DFT results

crystal  space group  theory  ΔE_f [eV per atom]
Cm6NiSi2  P-62m  r2SCAN meta-GGA  -0.40
Ce4Os3  C2/m  r2SCAN meta-GGA  -0.23
Li3O  P4/nmm  r2SCAN meta-GGA  -1.47
GdTaB4  P6/mmm  r2SCAN meta-GGA  -0.75
BaMo2O6  C2/m  r2SCAN meta-GGA  -2.46
HfCO4  P21  r²SCAN+rVV10  -2.56
Sr2RuIO6  Pmn21  r2SCAN meta-GGA  -1.86
Ti3Ru2Ir3Si2O20  Cmm2  r²SCAN+U  -2.13